H₂(a) → 2 H(a) over Rh(211) predosed with O to 7.5 atoms/nm², surface cell area 1.07 nm²
functional: harmonic transition-state theory on optB88-vdW//rev-vdW-DF2
remark: the same calculation in rev-vdW-DF2 missed its lab check on clean surfaces' barriers; any barrier to entering the layer is left out
decadic logarithm of the reactive sticking coefficient at 300 °C in the absence of blocking by the layer: -0.4

reaction RhCl(CO)2* → Rh(CO)2* + Cl* on Si-terminated MnP-type RhSi(011) (axes b < a < c) precovered with 7.6 Cl per nm², surface cell area 1.58 nm²
functional: harmonic transition-state theory on optB88-vdW//rev-vdW-DF2
remark: the same calculation in rev-vdW-DF2 missed its lab check on clean surfaces' barriers; the layer rearranges into a higher form than its reference, and a lower one may exist; any barrier to entering the layer is left out; may be too fast, as any rise to the separated fragments isn't counted
decadic logarithm of the reactive sticking coefficient at 300 °C in the absence of blocking by the layer: 0.0

reaction Ni(CH2CHCH2)(Cp)* → Ni(CH2CHCH2)* + (Cp)* on Ni/Si-terminated NiSi(111) precovered with 4.3 I per nm², surface cell area 1.16 nm²
functional: harmonic transition-state theory on rev-vdW-DF2
remark: this method missed its lab check on clean surfaces' barriers; the layer rearranges into a higher form than its reference, and a lower one may exist; any barrier to entering the layer is left out; DFT didn't follow the whole path; may be too fast, as any rise to the separated fragments isn't counted
decadic logarithm of the reactive sticking coefficient at 300 °C in the absence of blocking by the layer: -4.4

reaction Si2H6* → SiH3SiH2* + H* on Si-terminated PtSi(011) (axes b < a < c) precovered with 3.8 CH3 per nm², surface cell area 1.58 nm²
functional: harmonic transition-state theory on optB88-vdW//rev-vdW-DF2
remark: the same calculation in rev-vdW-DF2 missed its lab check on clean surfaces' barriers; any barrier to entering the layer is left out
decadic logarithm of the reactive sticking coefficient at 300 °C in the absence of blocking by the layer: -1.3

decomposition of SiHCl₃* to SiHCl₂* + Cl* over silicon-terminated TaSi₂(10-12) with preadsorbed bromine (7.9 atoms/nm²), surface cell area 1.53 nm²
functional: harmonic transition-state theory on RPBE//rev-vdW-DF2
remark: the layer has a lower arrangement that the search missed; the surface itself rearranges; the layer rearranges into a higher form than its reference, and a lower one may exist; may include a further rebuilding of the surface; only an estimate, as no saddle converged
decadic logarithm of the reactive sticking coefficient at 300 °C in the absence of blocking by the layer: -37.7

reaction Ru(C6H6)(chd)* → Ru(cyclo[CCHCHCHCHCH])(chd)* + H* on Ru(10-15) precovered with 1.2 chd per nm², 1.69 nm² cell, chd: 1,3-cyclohexadiene
functional: harmonic transition-state theory on RPBE//rev-vdW-DF2
remark: may be too fast, as any rise to the separated fragments isn't counted
decadic logarithm of the reactive sticking coefficient at 300 °C in the absence of blocking by the layer: -11.1

WOF₄* → WF₄* + O* over Si-terminated tetragonal WSi₂(112) in the presence of 3.2 N(CH₃)₂ per nm², surface cell area 1.24 nm²
functional: harmonic transition-state theory on rev-vdW-DF2
remark: this method missed its lab check on clean surfaces' barriers; the barrier may be too high, as the path starts above the reactants' lowest state; the surface itself rearranges; a lower path, on which other bonds change too, may exist; any barrier to entering the layer is left out; only an estimate, as no saddle converged; may be too fast, as any rise to the separated fragments isn't counted; further bonds break past the saddle
decadic logarithm of the reactive sticking coefficient at 300 °C in the absence of blocking by the layer: -6.6

H₂* → 2 H* over hfac-covered Ir(211) at an hfac density of 2.2 nm⁻², 1.82 nm² cell, hfac: hexafluoroacetylacetonate
functional: harmonic transition-state theory on optB88-vdW//rev-vdW-DF2
remark: the same calculation in rev-vdW-DF2 missed its lab check on clean surfaces' barriers; any barrier to entering the layer is left out; the saddle is mainly another motion than the bond's breaking
decadic logarithm of the reactive sticking coefficient at 300 °C in the absence of blocking by the layer: -0.1

formation of AlI₂* and I* from AlI₃* on the Al/Rh-terminated RhAl(110) slab with F preadsorbed at an areal density of 11.9 nm⁻², surface cell area 1.01 nm²
functional: harmonic transition-state theory on optB88-vdW//rev-vdW-DF2
remark: the same calculation in rev-vdW-DF2 missed its lab check on clean surfaces' barriers; the layer has a lower arrangement that the search missed; the saddle has no imaginary mode on a rigid slab; the surface itself rearranges; counts from the reactant's rearranged layer; may include a further rebuilding of the surface; any barrier to entering the layer is left out; may be too fast, as any rise to the separated fragments isn't counted
decadic logarithm of the reactive sticking coefficient at 300 °C in the absence of blocking by the layer: 0.0

the reaction H2O* → OH* + H* on Mo(321) precovered with 2.7 CH2CHCH2 per nm², 1.11 nm² cell
functional: harmonic transition-state theory on rev-vdW-DF2
remark: this method missed its lab check on clean surfaces' barriers; any barrier to entering the layer is left out
decadic logarithm of the reactive sticking coefficient at 300 °C in the absence of blocking by the layer: -0.1

reaction Co(EtCp)2* → Co(EtCp)* + (EtCp)* on Si-terminated CoSi2(111) precovered with 5.4 Cl per nm², surface cell area 1.49 nm²
functional: harmonic transition-state theory on rev-vdW-DF2
remark: this method missed its lab check on clean surfaces' barriers; the saddle has no imaginary mode on a rigid slab; any barrier to entering the layer is left out; DFT didn't follow the whole path; the saddle is mainly another motion than the bond's breaking; may be too fast, as any rise to the separated fragments isn't counted
decadic logarithm of the reactive sticking coefficient at 300 °C in the absence of blocking by the layer: -6.1

elementary step SiH₃CH₃* → CH₃* + SiH₃* on Ru/Si-terminated RuSi(110) in the CsCl structure, precovered with 14.4 Si nm⁻², surface cell area 0.97 nm²
functional: harmonic transition-state theory on RPBE//rev-vdW-DF2
log10 of the reaction probability per gas-surface collision at 300 °C: -24.0